First-principles data

wurtzite AlAs in P63mc; GW (G0W0@LDA); computed smallest direct gap 2.121 eV; vs expt.: AlAs (F-43m): smallest direct gap = 2.9 eV (300 K)
orthorhombic Ga2AlSb3 in #44, -1% strain applied along the [100] axis; GGA-PBEsol; computed smallest direct gap 0.439 eV